First-principles data

HSE06-D3(BJ)//r²SCAN+rVV10 run on Si(001)-(2×1) with SB steps having rebonded edges and H passivation away from the reaction site, reaction GeH4(g) → GeH3* + H* (dissociative adsorption) at the two atoms of the upper terrace's last dimer (bare Si and bare Si), 4.73 nm² slab cell (remark: not checked against measurements) finished: adsorption energy prior to reaction, negative for binding = -0.29 eV, reaction energy from separated reactants to product = -2.47 eV
rev-vdW-DF2//r²SCAN+rVV10 run on α-cristobalite SiO2(101) at a hydroxyl coverage of 4.9 nm⁻² (one OH per silanol Si), reaction O-H* + GeMe4 → O-GeMe3* + CH4 (first ligand exchange), periodic cell with a 1.63 nm² cross section (remark: not checked against measurements) finished: adsorption energy prior to reaction (negative values indicate binding) = -0.39 eV, reaction energy from separated reactants to separated products = -1.09 eV, pre-desorption reaction energy E_rxn (vs. separated reactants) = -1.23 eV, desorption energy of the gaseous byproduct = 0.14 eV